Computed values

Within r²SCAN+U, La15Ni9O32 in P1 is found to have a volume of 14 Å3/atom.
Within DFT-r2SCAN, Ba7AgAl17Se32 in P1 is found to have a volume of 29 Å3/atom.